{"compound": "Gd₂ZnTiO₆", "space_group": "P2₁/c", "method": "DFT (r2SCAN)", "abs(CQ) for Zn [MHz]": 3.59, "position of the highest-frequency peak in the zinc NQR spectrum [MHz]": 0.962, "main component Vzz of the EFG tensor at Ti [×10²¹ V/m²]": 1.29, "EFG asymmetry (Ti)": 0.84, "abs(CQ) for Ti [MHz]": 7.68, "position of the highest-frequency peak in the titanium NQR spectrum [MHz]": 1.52}
{"compound": "HfIrSn", "space_group": "P-62m", "method": "DFT (r2SCAN)", "electronic DOS at the Fermi energy [per eV per atom]": 0.17}
{"compound": "Ti₂IrPdCu₂Ga₂", "space_group": "P-4m2", "method": "DFT (r2SCAN)", "mean atoms-in-molecules (AIM) basin volume for Ti [Å3]": 9.6, "mean atoms-in-molecules (AIM) basin volume for Ir [Å3]": 21.6, "mean atoms-in-molecules (AIM) basin volume for Pd [Å3]": 19.0, "mean atoms-in-molecules (AIM) basin volume for Cu [Å3]": 13.2, "mean atoms-in-molecules (AIM) basin volume for Ga [Å3]": 13.2}
{"compound": "LaAgGe₂S₆", "space_group": "C2/c", "method": "DFT (r2SCAN)", "remark": "elastically unstable", "second-order elastic constant C44 [GPa]": -8.5, "second-order elastic constant C55 [GPa]": 14.3, "second-order elastic constant C66 [GPa]": 16.2, "second-order elastic constant C15 [GPa]": 3.3, "second-order elastic constant C25 [GPa]": -6.6, "second-order elastic constant C35 [GPa]": 6.5}
{"compound": "Fr2NpO4", "space_group": "I4/mmm", "method": "DFT (r2SCAN)", "E_form [eV/atom]": -2.6}
{"compound": "La₄Pd₃Au", "space_group": "Pmm2", "method": "DFT (r2SCAN)", "nearest-neighbour bond length d(La–Pd) [Å]": 3.04, "nearest-neighbour bond length d(Pd–Au) [Å]": 3.05}
{"compound": "Ra₂MgPaO₆", "space_group": "Fm-3m", "method": "hybrid DFT (HSE06)", "theoretical single-spin-channel band gap [eV]": 5.63}
{"compound": "Cs2SrBr2Cl2", "space_group": "I4/mmm", "method": "r2SCAN+rVV10", "ΔE_hull [meV atom⁻¹]": 29, "cohesive energy of the solid [eV/atom]": 3.71, "crystallographic density Dx [g cm⁻³]": 3.45}
{"compound": "NaCl-type PrBi", "method": "r2SCAN+rVV10", "interband imaginary permittivity ε″ at 3 eV": 13, "interband imaginary permittivity ε″ at 5 eV": 9.3}
{"compound": "Ca3Pt8Ag", "space_group": "R3m", "method": "DFT (r2SCAN)", "B0 [GPa]": 155}
{"compound": "Sr2PdCuAl4", "space_group": "Amm2", "method": "DFT (r2SCAN)", "reflectivity for light of wavelength 450 nm [%]": 46, "reflectivity for light of wavelength 550 nm [%]": 44, "reflectivity for light of wavelength 633 nm [%]": 49, "reflectivity for light of wavelength 650 nm [%]": 52}
{"compound": "3R-MoTe2", "space_group": "R3m", "method": "r2SCAN+rVV10", "mean atoms-in-molecules (AIM) charge on Mo [e]": 0.68, "mean atoms-in-molecules (AIM) charge on Te [e]": -0.34}
{"compound": "TmCoSi₂", "space_group": "Cmcm", "method": "DFT (r2SCAN)", "dip position in the reflection spectrum [nm]": 560, "reflectivity at the dip [%]": 38}
{"compound": "Y₂Rh₂CuSi₃", "space_group": "Amm2", "method": "DFT (r2SCAN)", "ωp [eV]": 3.86, "root-mean-square Fermi velocity [×10⁵ m/s]": 5.06, "ρ·λ [×10⁻¹⁶ Ω m²]": 17.9, "lowest plasma frequency ωp [eV]": 3.32, "maximum Drude plasma frequency [eV]": 4.22, "figure of merit ρλ along the optimal transport axis [×10⁻¹⁶ Ω m²]": 16.5}
{"compound": "Ba₂Pt₄InSn₃", "space_group": "P-4m2", "method": "DFT (r2SCAN)", "small-sphere absorption in water over the 400–700 nm range [μm²/μm³]": 28, "small-sphere absorption in water over the 700–1350 nm range [μm²/μm³]": 5.7}
{"compound": "IrTe₂Cl", "space_group": "R3m", "method": "r2SCAN+rVV10", "main component Vzz of the EFG tensor at Cl [×10²¹ V/m²]": 26.2, "EFG asymmetry (Cl)": 0.00, "abs(CQ) for Cl [MHz]": 51.7, "position of the highest-frequency peak in the chlorine NQR spectrum [MHz]": 25.9}
{"compound": "CrNbSe₅", "space_group": "P2₁/m", "method": "r2SCAN+rVV10", "chromium 3d density of states at the Fermi energy per eV per chromium atom": 0.21, "niobium 4d density of states at the Fermi energy per eV per niobium atom": 0.44, "selenium 4p density of states at the Fermi energy per eV per selenium atom": 0.18}
{"compound": "ordered CuGa₁.₅Al₀.₅", "space_group": "P-4m2", "method": "DFT (r2SCAN)", "mean atoms-in-molecules (AIM) charge on Cu [e]": -1.04, "mean atoms-in-molecules (AIM) charge on Ga [e]": 0.15, "mean atoms-in-molecules (AIM) charge on Al [e]": 1.62}
{"compound": "SnNb(PO₄)₂", "space_group": "C2/m", "method": "r2SCAN shifted to the HSE06 gap", "refractive index in the long-wavelength limit": 1.89, "electronic dielectric constant": 3.56, "refractive index at 589 nm": 1.95, "optical anisotropy Δn in the long-wavelength limit": 0.081, "optical birefringence at 589 nm": 0.083, "threshold energy for direct absorption of 1 per micrometer [eV]": 2.34}
{"compound": "SrMgIrO6", "space_group": "P312", "method": "DFT (r2SCAN)", "ωp [eV]": 0.70, "root-mean-square Fermi velocity [×10⁵ m/s]": 1.05, "ρ·λ [×10⁻¹⁶ Ω m²]": 116, "lowest plasma frequency ωp [eV]": 0.59, "maximum Drude plasma frequency [eV]": 0.75, "figure of merit ρλ along the optimal transport axis [×10⁻¹⁶ Ω m²]": 107}
{"compound": "Cu₁₁Ga", "space_group": "Cmmm", "method": "DFT (r2SCAN)", "number of 3d electrons per copper atom in filled states": 9.8, "Cu 3d-band center vs. EF (occupied states) [eV]": -3.14, "number of 4s electrons per gallium atom in filled states": 1.4, "Ga 4s-band center vs. EF (occupied states) [eV]": -7.23, "number of 4p electrons per gallium atom in filled states": 2.9, "Ga 4p-band center vs. EF (occupied states) [eV]": -4.24}
{"compound": "La₈RhPd₂", "space_group": "C2/m", "method": "DFT (r2SCAN)", "ρλ product along the least favorable axis [×10⁻¹⁶ Ω m²]": 39.3, "current spin polarisation P [%]": 13}
{"compound": "Ag₉BS₆", "space_group": "P1", "method": "DFT (r2SCAN)", "rigidity modulus [GPa]": 14.5, "Young's modulus [GPa]": 40.1, "Poisson's ratio σ": 0.38, "crystallographic density Dx [g cm⁻³]": 6.51, "incompressibility K [GPa]": 56.4, "elastic anisotropy (universal index)": 0.27}
{"compound": "YRh₂B", "space_group": "P6₂22", "method": "DFT (r2SCAN)", "interband imaginary permittivity ε″ at 3 eV": 15, "interband imaginary permittivity ε″ at 5 eV": 7.5}